With r²SCAN, we obtain for tetragonal Ca5Zn2Sn (space group I4/mcm) (remark: metallic, and in good metals electrons carry most of the heat) a B/G ratio of 1.90, a longitudinal wave speed c_L of 4.22 km/s, a transverse sound velocity of 2.34 km/s, a mean sound speed of 2.61 km/s, a Θ_D of 251 K and a minimum lattice thermal conductivity κ_min of 0.51 W/m·K. With r²SCAN, we obtain for trigonal NaScF4 (space group P31) a calculated band gap of 7.00 eV. With r²SCAN, we obtain for 99Ru Mössbauer spectroscopy of orthorhombic WRuRhIr (space group Pmmm) a Ru Mössbauer shift δ (w.r.t. Ru metal) of -0.08 mm/s, a signed quadrupole coupling constant (QCC) of Ru of -0.14 mm/s, a principal component of the electric field gradient at the ruthenium site of -1.87 ×10²¹ V/m² and a ruthenium electric field gradient (EFG) asymmetry parameter of 0.82. Calculations on CsTl2PaBr8 (space group P2/m) with r²SCAN+rVV10 yield a hole eff. mass (b direction) of 2.6 m_0, a hole effective mass m_h* at 19° from the (001) normal of 3.6 m_0 and a hole effective mass at 19° from the a axis of 18 m_0.